Simulation summary

| Crystal | Symmetry | System | observed | Theory | Result |
|---|---|---|---|---|---|
| SrLa12Sn2TcO24 | #148 | - | - | DFT (r2SCAN) | mass density 5.92 g cm⁻³; formation energy with respect to competing phases 102 meV/atom; cohesive energy per atom 6.45 eV per atom |
| paraelectric antimony sulfoiodide | #62 | - | density = 5.33 g/cm³ (308 K, X-ray) | r2SCAN+rVV10 | mass density 5.17 g cm⁻³; formation energy with respect to competing phases -39 meV/atom; cohesive energy per atom 2.82 eV per atom |
| SrPdF6 | R-3 | - | - | r2SCAN+rVV10 | mass density 4.40 g cm⁻³; formation energy with respect to competing phases 58 meV/atom; cohesive energy per atom 4.03 eV per atom |
| Nb4Al4Si2C9 | #164 | - | - | DFT (r2SCAN) | mass density 5.07 g cm⁻³; formation energy with respect to competing phases 61 meV/atom; cohesive energy per atom 6.56 eV per atom; density of states at the Fermi level 0.15 per eV per atom |
| Ti4Au5C3 | P63/mmc | - | - | DFT (r2SCAN) | mass density 11.98 g cm⁻³; formation energy with respect to competing phases 3 meV/atom; cohesive energy per atom 5.51 eV per atom; density of states at the Fermi level 0.29 per eV per atom |
| Be18Zr19Te18 | Amm2 | no spin | - | r2SCAN+rVV10 | mass density 5.86 g cm⁻³; cohesive energy per atom 4.86 eV per atom; density of states at the Fermi level 0.31 per eV per atom |
| Mg2Pd2In | #127 | - | - | DFT (r2SCAN) | mass density 6.98 g cm⁻³; formation energy with respect to competing phases 35 meV/atom; cohesive energy per atom 3.38 eV per atom; density of states at the Fermi level 0.36 per eV per atom |
| HfSnB | R-3m | - | - | DFT (r2SCAN) | mass density 10.28 g cm⁻³; cohesive energy per atom 5.86 eV per atom; density of states at the Fermi level 0.169 per eV per atom |